| compound | symmetry | case | method | remark | result |
|---|---|---|---|---|---|
| monoclinic hafnium oxide | P2_1/c | Hf-site W complexed with Hf-site La (WHf–LaHf), charge 0, spin 1/2, about C1 symmetry, nucleus: Hf with 7 O at 2.04 to 2.39 Å, 3.47 Å from the atom with the most spin | PBEsol on HSE06 geometries | - | local spin population from Voronoi analysis 0.010 electrons |
| the gas-phase ion-pair formation e⁻ + ScCl3(PMe3) → ScCl3⁻ + PMe3⁺ + e⁻ | - | - | ωB97M-V//ωB97X-D3(BJ) | not checked against measurements | thermodynamic threshold energy at 0 K 7.41 eV |
| amorphous silicon oxycarbide with 9% C and no H (modelled as Si42C10O64) | - | reaction Si-O + CH3OH → Si-OCH3 + H-O of one molecule with one Si-O bond, at one 1.66 Å bond picked as typical, with the attacked Si bonded to 3 O and 1 C, and the leaving O to 2 Si at an angle of 129° to the bond, in the product | r2SCAN+rVV10 | the glass is a bond-switching model | d(Si–O) between the attacked and leaving atoms 2.77 Å; r(Si_attacked–O_molecule) 1.60 Å; d(O_molecule–H_transferred) 3.27 Å; O(leaving)–H(transferred) distance 0.97 Å |
| one Si atom on free-standing graphene with a six-atom hole (one ring) | - | - | r2SCAN+rVV10 | r2SCAN+rVV10 missed the one such barrier measured; the top is no saddle, but the path's highest minimum | ETS for permeation (relative to the free atom) -6.96 eV; ETS for crossing the sheet vs an adatom on the pristine sheet -6.39 eV |
| amorphous In-Ga-Zn oxide (In:Ga:Zn = 3:1:1) | - | In atom (bonded to 5 O; 3.24 Å from the defect) at an O vacancy (charge +2; the missing O was bonded to 1 In, 1 Ga and 1 Zn; nearest metals In at 2.1 Å, Ga at 2.1 Å, Zn at 2.4 Å, In at 3.2 Å and Ga at 3.3 Å) | LAK on r2SCAN geometries | such values missed their lab check, which had only other elements; a learned potential made the glass | QCC C_Q for In-115 -143 MHz |
| α-SnO | P4/nmm | F on O's site next to interstitial H, charge +2, C1 symmetry, local vibrational mode: the 2nd highest of 3, a bend or wag of H across its bond to O | PBEsol at r2SCAN's lattice | - | harmonic vibrational frequency (72-site supercell, single k-point) 967 cm-1 |
| oxidation of the Si–Si bond in the silicon cluster model SiH2(SiH3)-SiH3 by HO2⁻ in aqueous solution | - | 4 further explicit waters, etchant at 1 mol/L, multistep oxidation | LC-ωPBE-D3(BJ)/SMD//B3LYP-D4 | this method missed its lab check; the change with temperature is unreliable | log10 k (Eyring, per bond, k in s⁻¹, 80 °C, 1 M etchant) 0.8 |
| initially bare diamond(100), with symmetric dimers (2×1), after adsorbing 15.8 HF per nm² | - | removal of one surface atom as CF4(g), 1.01 nm² cell | r2SCAN+rVV10 | not checked against measurements; an upper bound; r2SCAN+rVV10's magnetism here may be an artefact | E_removal (easiest site found, any ligands from the surface) 5.12 eV |
| an extra Ni atom in amorphous HfSiO4 | - | charge -1, mean over cells' lowest sites | r²SCAN | a learned potential made the glass | Bader charge of Ni 0.13 e; total spin moment M_tot 1 μB |
| bare TiO2(110) in the rutile structure | - | ordered monolayer of the sulfonic acid C6H6O3S (R-SO3H → RSO3* + H*, R = phenyl, H* on a surface anion) | rev-vdW-DF2 | not checked against measurements; sensitive to the slab's thickness; a small difference, which magnifies errors | energy change per molecule added on taking the packing density from 2.61 to 3.49 per nm² (negative if energy is released) -1.3 eV |
| beta-gallium oxide | C2/m | Cl in an interstitial position (Cl_i) | r²SCAN | - | net atomic charge of Cl from Bader analysis, defect charge state +3 1.04 e; net atomic charge of Cl from Bader analysis, defect charge state +2 0.51 e |
| aluminum (Al) | Fm-3m | randomly distributed Nb_Al substitutional defects, 5.8 per 100 lattice sites | LDA on PBEsol geometries | - | electronic density of states at the Fermi energy, N(EF) 0.42 states/(eV atom) |